DFT results

Compound	Symmetry	Case	Functional	Remark	Result
clean bixbyite In₂O₃(111) surface	-	Si atom (in Cl2HSi; bonded to H and 2 Cl, and to O of the surface) of reacted SiHCl3 (split into Cl2HSi (on O) and Cl (on In)), coverage 0.56 × 10¹⁴ cm⁻²	PBEsol ΔSCF on r²SCAN+rVV10 geometries	not checked against measurements; other products may be lower	Si 2p3/2 binding energy shift vs. gaseous SiHCl₃ (reference Si bonded to H and 3 Cl) -1.33 eV
amorphous InZnO_x (In/Zn = 1/1)	-	without defects	HSE06 ΔSCF on r²SCAN geometries	such values missed their lab check; a learned potential made the glass	sample-minus-crystalline ZnO shift in the mean O 1s − Zn 2p binding-energy difference, max over 7 quenched samples -0.41 eV; 1σ scatter of the shift in mean BE(O 1s) − mean BE(Zn 2p) over 7 quenched structures 0.06 eV
N diffusion along the bcc W Σ5[001](210) STGB	-	-	DFT-r2SCAN	this method missed its lab check	Arrhenius activation energy for diffusion along [001], including any point-defect formation term 0.99 eV; Arrhenius activation energy for diffusion along [1-20], including any point-defect formation term 2.01 eV; activation energy in the easiest direction minus the bulk value 0.17 eV; Q_gb,min − Q_bulk + E_seg -2.78 eV
elementary step MoOF₄* → MoF₄* + O* on CO-covered Mo(110) with 10.7 preadsorbed CO per nm²	-	1.12 nm² of surface per periodic cell	harmonic transition-state theory on optB88-vdW//rev-vdW-DF2	the same calculation in rev-vdW-DF2 missed its lab check on clean surfaces' barriers; the barrier may be far too high, as the path may not begin at the reactant's lowest pose; the saddle has no imaginary mode on a rigid slab; any barrier to entering the layer is left out; may be too fast, as any rise to the separated fragments isn't counted	common logarithm of the reaction probability per surface collision from the gas phase at 300 °C, layer blocking not included -2.3
(101)-oriented alpha-cristobalite SiO₂ with 4.9 Q3 Si-OH surface sites per nm²	-	band of the bend of CH bonded to two C and Ru (mixed with the Si-O stretch of OH bonded to Ru and Si; the 5th highest in wavenumber of 5 such; 7 modes per cell) at the reacting site before the step O-Ru(C5H5)* + H2O → O-Ru(OH)* + CpH (earlier: RuCp2 binds at O-H and loses Cp as CpH), cell covering 1.6 square nanometres	r²SCAN+rVV10	-	contrib. of named motion to band 66 %
gas-phase dissociative ionization e⁻ + VCl3(NEt2) → VCl2(NEt2)⁺ + Cl + 2 e⁻	-	-	B2GP-PLYP-D3(BJ)//ωB97X-D3(BJ)	not checked against measurements; spin-contaminated; an electronic state is unsure	thermodynamic threshold energy at 0 K 11.24 eV
N* on a-Ta₂O₅, OH density 4.7 nm⁻²	-	coverage of 0.79 × 10¹⁴ cm⁻²	HSE06-D3//r²SCAN+rVV10	not checked against measurements; one small patch, and a learned potential made the glass; the surface is metastable, as it has a lower form; a bond of the surface opens	E_slab+ads − E_slab − E_ads,free -1.60 eV; binding energy relative to ½ N₂ (negative = more stable than ½ N₂) 3.31 eV
amorphous InGaO_x (In/Ga = 1/5)	-	Ga atom (bonded to 6 O at 1.92 to 2.27 Å), defect-free quenched configuration #7	LAK on r²SCAN geometries	such values missed their lab check; a learned potential made the glass	⁷¹Ga quadrupolar coupling constant C_Q 18.6 MHz
Pd₂Si	P-62m, hexagonal	zinc diffusing by the vacancy mechanism, Pd sublattice, paired with V_Pd, rich limits at the elemental references or the onset of spontaneous vacancy formation, other compounds not considered	DFT-r2SCAN	this method missed its lab check; diffusion in real samples may be far faster	activation energy of diffusion with equilibrium vacancies, Pd-rich 2.58 eV; activation energy of diffusion with equilibrium vacancies, Si-rich 1.54 eV
Mg₃CdTe₄	P-43m, cubic	antimony substitutional on tellurium, chemically ordered alloy	r²SCAN+rVV10	this charge state isn't settled	Bader charge on Sb for defect charge state q = +1 -1.17 e
polar orthorhombic HfO₂	Pca2₁, orthorhombic	tantalum–scandium defect pair (Ta_Hf–Sc_Hf), lowest formation energy configuration for each q	DFT-HSE06	the supercell may bias an open shell's anisotropy; not checked against measurements	dE_f/dε_∥ ((001) biaxial strain, tension positive, charge state -1, E_F = E_VBM) 28 meV/%; linear coefficient of E_f(ε) for uniaxial stress in the [100] direction, ε > 0 in tension, charge state -1, ε_F at the VBM 40 meV/%
Nb interstitial in a-InGaZnO₄	-	charge state +5, averaged over cells	r²SCAN+rVV10 on r²SCAN geometries	not checked against measurements; a learned potential made the glass; a saddle is unconfirmed; a lower path may be missing	overall barrier to travel 10 Å from the most stable position 5.02 eV
CuBr(s)	F-43m	etch reaction CuBr(s) + HCl(g) → CuCl(g) + HBr(g)	HSE06-D3(BJ)//r²SCAN+rVV10	only r2SCAN+rVV10 has a lab check's verdict	ΔE_rxn per atom removed (overall reaction) 2.90 eV
P21/c monoclinic phase of Hf₀.₅Zr₀.₅O₂ with N dopants at 3.12% of anion sites and charge-neutralizing O vacancies at 1.56% of sites	-	ε_xx = ε_yy = -2% referred to the polar phase's (111) plane, this phase's own lowest-energy orientation, one SQS realization, Hf₁₆Zr₁₆O₆₁N₂	DFT-PBEsol	not checked against measurements; the monoclinic phase is strongly distorted	mean static dielectric constant at fixed strain 22.0; ε_zz(0) at fixed strain, z along the film normal, long axis ≈55° and twofold axis ≈55° from z, z within its acute angle 21.1; average high-frequency dielectric constant ε_∞ 5.21; lowest eigenvalue of the clamped static dielectric tensor 17.2; intermediate principal value of the clamped static dielectric tensor 21.8; highest principal static k value at fixed strain 26.8
cubic Y₂O₃	Ia-3, cubic	zirconium–silicon defect pair (Zr_Y–Si_Y), charge -2, on the Y site with 6 O at 2.25 to 2.33 Å and the Y site with 6 O at 2.28 Å, atom: Zr with 6 O at 1.95 to 2.26 Å, part of the defect	DFT-r2SCAN	-	net Bader charge on Zr in the ground state 2.59 e
Ru	P63/mmc	W-H pair (W on Ru's site and interstitial H), 96-site supercell, 3.32 Å apart, sharing 3 host neighbours, H beside 6 Ru	DFT-r2SCAN	-	excess relaxation volume of the pair over the two separated defects combined -0.1 Å^3; largest displacement among the host lattice atoms 0.05 Å; Bader charge on W 0.88 e; d_min(W-Ru) 2.65 Å; offset Δr(W) from the lattice site 0.01 Å; Bader charge on H -0.20 e